Computed values

RPBE on r2SCAN geometries gives the deformation-type (intrinsic) stacking fault on (111) in a random fcc Ir0.5Rh0.5 alloy (without segregation) (remark: the same calculation in r2SCAN missed its lab check) a stacking-fault energy γSF of 266 mJ/m².

DFT (r2SCAN) predicts that the antiphase boundary on (001) in Cu3Au (Pm-3m) (with a shift of 1/2[110]) (remark: this method missed its lab check) has a fault energy per unit area of 26.7 mJ/m².

DFT (r2SCAN) gives the antiphase boundary on (112) in IrAl (Pm-3m) (with a shift of 1/2[11-1], after sliding sideways from the ideal structure) (remark: this method missed its lab check) a fault energy per unit area of 1131 mJ/m².

HSE06 on r2SCAN geometries predicts that the (110) antiphase boundary in boron monophosphide (BP) (F-43m, #216) (remark: not checked against measurements) has a fault energy per unit area of 581 mJ/m².

LDA on r2SCAN geometries predicts that the intrinsic stacking fault on (111) in Cu (Fm-3m) (under 3% compressive strain along the plane's normal, counting the work against that constant stress) (remark: not checked against measurements) has a fault energy per unit area of 62.2 mJ/m².

DFT (r2SCAN) predicts that the antiphase boundary on (110) in AlAs (F-43m) (after sliding sideways from the ideal structure) (remark: not checked against measurements) has a fault energy per unit area of 978 mJ/m².

r2SCAN with an RPA correction predicts that the intrinsic stacking fault on (111) in BeSe (F-43m) has a fault energy per unit area of 39.9 mJ/m².

DFT (r2SCAN) gives the CTB on (111) in indium monoarsenide (InAs) (F-43m, #216) (a rotation twin, under 3% compressive strain along the plane's normal, counting the work against that constant stress) (remark: not checked against measurements) a fault energy per unit area of 18.9 mJ/m².

HSE06 on r2SCAN geometries gives the I2 stacking fault on (0001) in cadmium(II) sulfide (CdS) (P63mc, #186) a fault energy per unit area of 12.0 mJ/m².

HSE06 on r2SCAN geometries gives the intrinsic stacking fault on (111) in a random zinc-blende In0.25Ga0.75P alloy (without segregation) (remark: the same calculation in r2SCAN missed its lab check) a stacking-fault energy γSF of 30.0 mJ/m².

DFT (r2SCAN) predicts that the (111) ISF in gallium monophosphide (GaP) (F-43m, #216) (with 10×10²⁰ free electrons per cm³) (remark: not checked against measurements) has a fault energy per unit area of 32.8 mJ/m².

PBEsol on r2SCAN geometries predicts that the extrinsic stacking fault on (111) in BAs (F-43m) (remark: not checked against measurements) has a fault energy per unit area of 5.8 mJ/m².

PBEsol on r2SCAN geometries predicts that the (111) ISF in zinc monoselenide (ZnSe) (F-43m, #216) (with 10×10²⁰ free electrons per cm³) (remark: not checked against measurements) has a fault energy per unit area of 27.4 mJ/m².

PBEsol on r2SCAN geometries gives the cubic stacking inclusion, four layers thick, on (0001) in gallium monoarsenide (GaAs) (P63mc, #186) (both faces together) (remark: not checked against measurements) a fault energy per unit area of -102 mJ/m².

DFT (r2SCAN) predicts that the (111) ISF in gallium mononitride (GaN) (F-43m, #216) has a fault energy per unit area of -52.0 mJ/m² and an unrelaxed fault energy of -51.6 mJ/m².

PBEsol on r2SCAN geometries gives an intrinsic fault in the stacking of the (111) planes of a random zincblende Ga0.75Al0.25As alloy (without segregation) (remark: the same calculation in r2SCAN missed its lab check) a stacking-fault energy γSF of 37.9 mJ/m².

PBEsol on r2SCAN geometries gives the superlattice intrinsic stacking fault on (111) in Al3Sc (Pm-3m) (with a shift of 1/3[-1-12], under 2% tensile biaxial strain in the plane) (remark: the same calculation in r2SCAN missed its lab check) a fault energy per unit area of 167 mJ/m².

PBEsol on r2SCAN geometries gives the (111) ISF in metallic silver (Ag) (Fm-3m, #225) (under 3% tensile strain along the plane's normal, counting the work against that constant stress) (remark: not checked against measurements) a fault energy per unit area of 17.0 mJ/m².

DFT (r2SCAN) gives the deformation-type (intrinsic) stacking fault on (111) in a random fcc Ag0.917Sn0.083 alloy (without segregation) (remark: this method missed its lab check) a stacking-fault energy γSF of 1.9 mJ/m².

PBEsol on r2SCAN geometries predicts that the four-layer ABAB-stacked (hexagonal) inclusion on (111) in carborundum (SiC) (F-43m, #216) (both faces together) (remark: not checked against measurements) has a fault energy per unit area of 18.7 mJ/m².

PBEsol on r2SCAN geometries predicts that the (111) ISF in cadmium(II) telluride (CdTe) (F-43m, #216) has a fault energy per unit area of 11.8 mJ/m².

r2SCAN with an RPA correction predicts that the (111) ISF in zinc(II) sulfide (ZnS) (F-43m, #216) (remark: the same calculation in r2SCAN missed its lab check) has a fault energy per unit area of 7.1 mJ/m².

DFT (r2SCAN) predicts that the (111) ISF in elemental ruthenium (Ru) (Fm-3m, #225) has a fault energy per unit area of -611 mJ/m² and an unrelaxed fault energy of -502 mJ/m².

DFT (r2SCAN) gives the intrinsic stacking fault on (111) in BN (F-43m) (with 10×10²⁰ free holes per cm³) (remark: not checked against measurements) a fault energy per unit area of 202 mJ/m².